Simulation summary

antiperovskite Mn3ZnN by r²SCAN => minimum swap energy ΔE_swap over pairs of unlike atoms 1.77 eV
Hf3V2Ga6(012) surface (space group Pmmn, #59) by r²SCAN => γ_surf 1.86 J m-2
BaSbO2Cl (space group Cmcm, #63) by r²SCAN => ion-clamped dielectric constant (r²SCAN) 3.83
Y6WO12 (space group R-3, #148) by r²SCAN => calculated smallest valence-to-conduction band separation at the same k-point 3.55 eV
AgBiO2 (space group P21/m, #11) by HSE06 => calculated VBM–CBM gap 2.32 eV
Mn3Fe2Ge3 (space group P63/mcm), (0001) surface by r²SCAN => r2SCAN Ead(COOH) -1.13 eV, r2SCAN Ead(HCOO) -2.32 eV, r2SCAN adsorption energy difference (COOH minus HCOO) 1.192 eV
TmRu2Si2 (space group I4/mmm) by r²SCAN => ρ_calc 8.75 g/cm³, signed distance to the hull of all other phases (positive above) -146 meV/atom, density of states at the Fermi energy 0.43 per eV per atom
CsTaWO6 (space group Ima2, #46) by r²SCAN => mean atomic volume 15.7 Å^3/atom
Ba8Pt7ZrTe8O48(10-11) surface (space group P312, #149) by r²SCAN (remark: may be polar) => γ_surf 1.01 J m-2
FeCuSn (space group P4/nmm, #129) by r²SCAN => weighted surface energy of the Wulff shape 1.04 J m-2, area fraction of the dominant facet family in the Wulff shape 35 %, equilibrium crystal shape (ECS) flatness 1.467, elongation of the Wulff shape 1, equilibrium morphology sphericity 0.90, formation energy of a 5 nm nanoparticle 0.236 eV atom⁻¹
SmYFe6(0001) surface (space group R3m, #160) by r²SCAN => ΔE_H* (r2SCAN) -0.59 eV, ΔE_S* (r2SCAN) -3.75 eV, E_ads(H) − E_ads(S) (r2SCAN) 3.16 eV
ScZr3N4 (space group Pm-3m, #221) by r2SCAN+rVV10 => ρ_calc 6.59 g/cm³, signed distance to the hull of all other phases (positive above) 5 meV/atom, cohesive energy (E_coh) 7.27 eV atom⁻¹, density of states at the Fermi energy 0.28 per eV per atom
russellite Bi2WO6(110) surface by r2SCAN+rVV10 => EA (semi-local DFT) 3.95 eV, depth of the valence band maximum below the vacuum level in semilocal DFT 6.45 eV
BeCr2O4 (space group Pnma) by r2SCAN+U => net magnetization 0.00 μB/atom
Li2In2SiS6 (space group Cc, #9) by r2SCAN+rVV10 => B0 33 GPa
Cu3Ag4 (space group I4/mmm, #139) by r2SCAN+rVV10 => shear modulus G 36 GPa, E-modulus 99 GPa